Formula	Space group	Theory	Result
monoclinic hafnium iron arsenide HfFe3As4	Pm, no. 6	r²SCAN	density ρ 8.15 g/cm³; formation energy with respect to competing phases 90 meV per atom; cohesive energy Ec 4.26 eV/atom; electronic DOS g(EF) 0.47 per eV per atom
tetragonal Hf2TaWTc3Zn	P4mm, no. 99	the RPA on the bulk modulus (on r2SCAN's orbitals)	B_RPA 207 GPa